Calculated properties

monoclinic HfO2 (space group P21/c), N on O's site next to Sc on Hf's site, in its lowest form at each charge
functional: DD-r2SCAN
remark: not checked against measurements
charge-state +1 relaxation volume, Fermi level pinned to the valence band edge: 1.9 Å^3
relaxation volume ΔV_rel of the +1 charge state, Fermi energy at the conduction band edge: 3.2 Å^3

zinc blende SiC, complex of a H interstitial and an Al substitutional on Si, global-minimum configuration found for each charge state
functional: r2SCAN
remark: not checked against measurements
relaxation volume in charge state 0: 6.1 Å^3
biaxial strain coefficient of the defect formation energy ((001) plane, tensile positive), lowest value over all orientations, charge state 0: -134 meV/%
max. slope of formation energy vs. (001) biaxial tensile strain across orientational variants of the defect, charge 0: -81 meV/%
minimum ∂E_form/∂ε over orientations, uniaxial tension along [110] with lateral relaxation, charge state 0: -91 meV/%
rate of change of the formation energy with uniaxial-stress tensile strain along [110], q = 0, highest value over orientations: -21 meV/%

C (space group Fd-3m), Be on C's site next to a vacancy of C, in its lowest form at each charge
functional: HSE06
relaxation volume in charge state 0: 0.2 Å^3
rate of change of formation energy with (001) in-plane biaxial tensile strain at charge 0: -9 meV/%
minimum ∂E_form/∂ε over orientations, uniaxial tension along [110] with lateral relaxation, charge state 0: -91 meV/%
rate of change of the formation energy with uniaxial-stress tensile strain along [110], q = 0, highest value over orientations: 82 meV/%

wurtzite GaN (space group P63mc, no. 186), complex of a Be interstitial and a B substitutional on Ga, global-minimum configuration found for each charge state
functional: DD-r2SCAN
remark: not checked against measurements
charge-state +2 relaxation volume, Fermi level pinned to the valence band edge: -1.8 Å^3
relaxation volume ΔV_rel of the +2 charge state, Fermi energy at the conduction band edge: 10.3 Å^3
slope of defect formation energy vs. (001) biaxial tensile strain, charge state +2, Fermi level at VBM: -58 meV/%
minimum ∂E_form/∂ε over orientations, uniaxial tension along [100] with lateral relaxation, charge state +2, Fermi level at E_v: -48 meV/%
max ∂E_form/∂ε for [100] uniaxial stress, tension positive, maximum taken over orientations, charge state q = +2, ε_F = VBM: 38 meV/%

α-Al2O3 (space group R-3c), Hf on Al's site next to Hf on Al's site, in its lowest form at each charge
functional: r2SCAN
remark: the spin is unsure; not checked against measurements
relaxation volume in charge state 0: 23.2 Å^3